Simulation summary

Mo<sub>2</sub>As<sub>2</sub>P (Imm2, no. 44) by hybrid DFT (HSE06) (remark: doubtful: it includes the strain energy of another functional's geometry) => ΔE<sub>mix</sub> vs. P-6m2 Mo<sub>2</sub>P<sub>3</sub> and P-6m2 Mo<sub>2</sub>As<sub>3</sub> 32.27 meV per atom